DFT results

| Formula | Space group | System | Functional | Remark | Result |
|---|---|---|---|---|---|
| Al2Ti | Pmmn | - | BLYP | - | density of states within about 0.2 eV of the Fermi energy 0.717 states/eV per atom |
| Zr5CN4 | Immm | - | r²SCAN+D3(BJ)-ATM | - | volume 12.2 Å^3/atom |
| Al2Ag2Co | Fmmm | - | r²SCAN | - | density of states within about 0.4 eV of the Fermi energy 0.440 states/eV per atom; degree of spin polarisation around E_F -23.24 %; maximum atom-resolved spin moment 2.070 Bohr magnetons |
| ScY3Ca4Te8 | R-3m | - | r²SCAN+SOC | - | density of states within about 0.4 eV of the Fermi energy 0.481 states/eV per atom |
| CaSrSi4 | P-3m1 | Na atom occupying a Ca lattice site, site fraction 1/4 | HSE06 | - | density of states within about 0.4 eV of the Fermi energy 0.133 states/eV per atom |
| Ta2Fe3Sn | P63/mmc | In substituting for Sn, 1 in 6 | r²SCAN | - | a 4.961 Å; unit-cell edge length c 8.348 Å; ⟨d_NN⟩ (dopant site, 6-fold coordination) 2.577 Å; lattice volume change on a per-atom basis -0.182 % |
| ZnIr3 | P-6m2 | (11-20) face, 5.4 Å thin film | HSE06 | - | calculated electronic band gap 0.00 eV |
| Au2Cu13 | P-1 | - | PET-OMAD-S (machine-learned potential) | - | lowest optical phonon frequency at Γ (imaginary shown as negative) 79.39 1/cm |
| PtIr2Sc4 | R-3m | (10-11) face, 3.8 Å thin film | PBEsol | - | work function φ 2.55 eV |
| beta-cristobalite SiO2 | I-42d | neutral Si vacancy, 24-atom cell, O-rich | PBEsol | - | defect formation energy 8.02 eV |
| HgI2Cl | P1 | Te atom occupying an I lattice site (site 3 of 4), site fraction 1/16 | HSE06+D3(BJ) | - | calculated largest gap near E_F 1.474 eV; calculated highest occupied to lowest unoccupied eigenvalue gap 1.474 eV; net spin magnetic moment per cell 1 Bohr magnetons; maximum atom-resolved spin moment 0.426 Bohr magnetons |
| MgB2F8 | C2/m | neutral vacancy on the B sublattice, 33-atom host supercell, chemical potentials taken from the elemental phases | r²SCAN+D4 | - | defect formation energy 14.08 eV |
| GaSc3CN | P-3m1 | Zn atom occupying a Ga lattice site, site fraction 1/6 | r²SCAN | - | a 3.249 Å; ⟨d_NN⟩ (dopant site, 12-fold coordination) 3.170 Å |
| Rh2NiZn3 | P-3m1 | (10-10) surface, 10.8 Å film | HSE06 | - | density of states within about 0.2 eV of the Fermi energy 0.454 states/eV per atom |
| Ga6NP3As2 | Pm | - | r²SCAN | - | ΔH_f -0.40 eV/atom |
| SnAg2Y2 | P4/mbm | - | PET-OMat-S (machine-learned potential) | - | Hill shear modulus 25.52 GPa; Hill-averaged Young's modulus 68.01 GPa; elastic stiffness constant C11 102.2 GPa; elastic stiffness constant C12 54.85 GPa; elastic stiffness constant C13 54.85 GPa; elastic stiffness constant C33 80.36 GPa |
| Sr2Pd4Ge3Si | P-4m2 | Cu substituting for Pd (site 3 of 3), 1 in 16 | PBEsol | - | density of states within about 0.4 eV of the Fermi energy 0.493 states/eV per atom |
| Al2In4P5As | Cm | neutral antisite As on the P sublattice (site 4 of 5), periodic cell with 48 atoms | HSE06 | - | calculated largest gap near E_F 1.917 eV; calculated highest occupied to lowest unoccupied eigenvalue gap 1.917 eV |
| Ag4TeO5 | I4/m | (001) surface, 7.8 Å film | r²SCAN+SOC | - | E_vac − E_VBM 5.77 eV |
| Sn6Ru4Ce | I-42m | (001) face, 14.6 Å thin film | r²SCAN | - | work function φ 4.74 eV |
| Mg3YLu3Co2 | Pm | - | optB88-vdW | doubtful: it includes the strain energy of another functional's geometry | ΔH_f -0.19 eV/atom |
| Sn2IrRhBa | I-4m2 | Cs atom occupying a Ba lattice site, site fraction 1/5 | r²SCAN+D3(BJ)-ATM | - | substitution energy 2.13 eV |
| CoNb2 | I4/mcm | (101) face, 9.6 Å thin film | HSE06 | - | calculated electronic band gap 0.00 eV |
| TaZrCrC3 | Imm2 | (010) face, 6.7 Å thin film | r²SCAN+rVV10 | - | work function φ 3.95 eV |
| Bi3ScO6 | P2_1/c | (010) face, 12.3 Å thin film | HSE06 | doubtful: the cell may not be fully relaxed | E_vac − E_VBM 6.14 eV |
| Al2ZnAu4La | R-3m | neutral vacancy on the Al sublattice, 32-atom host supercell, chemical potentials taken from the elemental phases | r²SCAN | doubtful | defect formation energy 1.12 eV |
| BiRhBr6 | C2 | - | HSE06+D3 | - | a 6.848 Å; length of lattice vector b 11.87 Å; unit-cell edge length c 6.748 Å; D_calc 5.075 g/cm^3; ⟨d_NN⟩ 2.536 Å; conventional unit cell angle β 109.3 ° |
| SnNi8Mg3 | Cm | neutral vacancy on the Ni sublattice (site 3 of 4), 36-atom host supercell, chemical potentials taken from the elemental phases | PET-OMat-S (machine-learned potential) | - | defect formation energy 1.10 eV |
| KTlI2 | R-3m | (11-20) surface, 7.4 Å film | HSE06 | - | ⟨d_NN⟩ 3.484 Å; slab thickness between the outermost nuclei 4.911 Å; shortest nearest-neighbor distance 3.393 Å |
| ZrSc3Ge2C2 | P3m1 | Mg atom occupying a Sc lattice site (site 1 of 3), site fraction 1/12 | SOGGA11 | doubtful: it includes the strain energy of another functional's geometry | substitution energy 1.91 eV |
| tetragonal lead tetroxide | - | B atom occupying an O lattice site (site 1 of 2), site fraction 1/16 | mBEEF | - | net spin magnetic moment per cell 0.999 Bohr magnetons; maximum atom-resolved spin moment 0.235 Bohr magnetons |
| RbCs3S2 | P-4m2 | Se atom occupying a S lattice site, site fraction 1/16 | HSE06 | - | calculated largest gap near E_F 2.756 eV; calculated highest occupied to lowest unoccupied eigenvalue gap 2.756 eV |